With HSE06, we obtain for an O vacancy with added H near the interface of amorphous ZrO2 on amorphous Al2O3 (5.4 Å into the amorphous ZrO2 from interface 1) (remark: one site in one model; the passivant doesn't stay bonded at the defect) a total spin magnetisation in charge state +2 of 1 Bohr magnetons, a minimum bond length at the H atom (H–O bond), charge state +2 of 0.985 Å, an IAO partial charge on H (charge state +2) of 0.35 e and a max. Hirshfeld spin per atom (Zr, q = +2) of 0.32 Bohr magnetons.
With HSE06, we obtain for copper substituting for boron in zinc blende BN (charge +1, spin 3/2, about Td symmetry, nucleus: N with 3 B at 1.54 Å and 1 Cu at 1.80 Å, 1.8 Å from the atom with the most spin, mean of 4 alike) a p-orbital spin population in the atom's PAW sphere of 0.295 electrons.
Calculations on the band of the skeletal bend at C bonded to three C and N (mixed with the rock of CH3 bonded to C; the highest in wavenumber of 3 such; one mode per cell) at the reacting site before the step O-H* + O-SiH2(NHtBu)* → (O)2SiH2* + tBuNH2 (earlier: SiH2(NHtBu)2 binds at O-H and loses NHtBu as tBuNH2) on a-InGaZnO4 with 6.9 surface OH sites per nm² (1.2 nm² cell) with PBEsol (remark: not checked against measurements; one small patch, and a learned potential made the glass) yield an infrared band strength per cell for out-of-plane polarisation of 0.0 km/mol.
Calculations on the reaction Cu(hfac)(cod)(g) + 3/2 [Al(N(CH3)2)3]2(g) + 7/2 H2(g) → CuAl2(s) + Al(N(CH3)2)2(hfac)(g) + cod(g) + 7 HN(CH3)2(g) (cod: 1,5-cyclooctadiene, hfac: hexafluoroacetylacetonate) with optB88-vdW//rev-vdW-DF2 (remark: this method missed its lab check, putting depositions too far uphill) yield a ZPE-uncorrected reaction energy (electronic energies only) of 2.98 eV, a Gibbs free energy of reaction at 200 °C and 1 bar partial pressure of each gas of 0.26 eV, a Gibbs free energy of reaction at 300 °C and 1 bar partial pressure of each gas of -0.40 eV and a Gibbs free energy of reaction at 400 °C and 1 bar partial pressure of each gas of -1.04 eV.
With r²SCAN, we obtain for a freestanding (010) thin film (t = 1.24 nm) of TiSi2 (Fddd, orthorhombic) (with a the shortest axis and c the longest, 18 atomic layers, both faces Si-terminated and cut 0.72 Å above the next Ti layer, with 4.9 Cl atoms/nm² adsorbed in an ordered layer on the top face, 300 K, current along [10-1]) (remark: not checked against measurements) a G_ball/W of 5.65 G₀/nm, an area-normalized ballistic conductance of 0.355 ×10¹⁵ S/m², a ballistic conductance per unit area normalised by its bulk value of 0.609, a σ/σ_bulk in the constant relaxation time approximation with τ = τ_bulk of 0.400 and a ballistic conductance relative to the clean film along the same crystal direction of 0.768.
Calculations on N on C's site in C (Fd-3m) (net spin 0 μB at charge +1 and 1 μB at charge 0) with HISS (remark: such values missed their lab check) yield a classical (Franck-Condon) emission energy for radiative electron capture at charge +1 of 0.53 eV, a vertical absorption energy for exciting an electron from the defect at charge 0 to the conduction band of 3.78 eV, an Eem^vert (h⁺ capture, initial q = 0) of 2.24 eV and a vertical photoionization energy for hole emission from charge state +1 of 5.49 eV.
Calculations on the Cu-Sn pair (Cu_i–Sn_Si) in quartz (SiO2) (P3221, trigonal) (charge 0, spin 1/2, about C1 symmetry, nucleus: Cu with 3 O at 1.97 to 2.05 Å, part of the defect, 3.0 Å from the atom with the most spin) with PBEsol on HSE06 geometries (remark: this charge is never the stable one) yield a Voronoi spin population of the atom of 0.036 electrons.
Calculations on the reaction MoCp(CO)2(NO)* → Mo(cyclo[CCHCHCHCH])(CO)2(NO)* + H* on Mo(321) precovered with 10.8 O per nm² (1.67 nm² cell) with harmonic transition-state theory on optB88-vdW//rev-vdW-DF2 (remark: the same calculation in rev-vdW-DF2 missed its lab check on clean surfaces' barriers; the barrier may be too high, as the path starts above the reactants' lowest state; may be too fast, as any rise to the separated fragments isn't counted) yield a lg(k_fwd/s⁻¹) at 200 °C of -6.5, a lg(k_fwd/s⁻¹) at 300 °C of -3.1, a lg(k_fwd/s⁻¹) at 400 °C of -0.7 and a base-10 logarithm of the reaction probability per incident gas molecule at 300 °C, if not blocked by the layer of 0.0.
Calculations on the reaction SiH2Cl2(g) → SiH2Cl* + Cl* (dissociative adsorption) at the two atoms of one dimer (bare Si and bare Si) on 3C-SiC(001)-2×1 with the rest of the surface covered by H (1.52 nm² cell) with r²SCAN+rVV10 yield a product-state bond length of the newly formed Si–Si bond of 2.40 Å and a product-state bond length of the newly formed Cl–Si bond of 2.06 Å.
With r²SCAN-D4//ωB97X-D3(BJ), we obtain for gaseous FeS2 (name: iron disulfide) (remark: not checked against measurements; a ground state's spin is unsure; this method's vertical and adiabatic electronic energies are in an impossible order, so at least one is poor) an adiabatic electron affinity EA_ad of 3.70 eV.
Calculations on the reaction Si(SiH3)4(g) → Si(SiH3)3* + SiH3* (dissociative adsorption; Si(SiH3)3 goes to the Si adatom and SiH3 to the Si rest atom) at an adatom and the nearest rest atom (bare Si and bare Si) on clean Si(111)-(2×2) adatom reconstruction (1.54 nm² cell) with HSE06-D3(BJ)//r²SCAN+rVV10 (remark: r2SCAN+rVV10 missed its lab check on barriers) yield an activation energy from the adsorbed state of 0.17 eV, an ETS relative to separated reactants of -0.74 eV, a reverse reaction barrier of 2.11 eV and an overall energy barrier (largest rise from any state to a later one) of 0.17 eV.
With r²SCAN ΔSCF, we obtain for the S-Mg pair (S_As–Mg_Ga) in GaAs (charge 0, atom: S with 3 Ga at 2.45 Å and 1 Mg at 2.49 Å, part of the defect) (remark: such values missed their lab check, which had only other elements; one k-point can split like atoms by about 0.3 eV) a S 2p XPS chemical shift vs. S on the As site (q = +1) of -0.37 eV, an initial-state contribution to the S 2p core-level shift relative to substitutional S on the As site in charge state +1 of -0.56 eV and a core-hole screening contribution to the S 2p binding-energy shift with respect to substitutional S_As with charge +1 of 0.19 eV.